First-principles data

DFT-r2SCAN gives the C_O–N_O complex in monoclinic ZrO₂ (P2₁/c, #14) (charge +3, on the O site with 3 Zr at 2.05 to 2.16 Å) (remark: such values missed their lab check) an O 1s binding energy shift relative to defect-free bulk in the initial-state approximation (single atom 3.5 Å from the defect centre) of 0.76 eV, an O 1s binding energy shift relative to defect-free bulk in the initial-state approximation (single atom 3.6 Å from the defect centre) of 0.58 eV, an O 1s binding energy shift relative to defect-free bulk in the initial-state approximation (single atom 3.8 Å from the defect centre) of 0.81 eV and an O 1s binding energy shift relative to defect-free bulk in the initial-state approximation (single atom 4.0 Å from the defect centre) of 0.96 eV.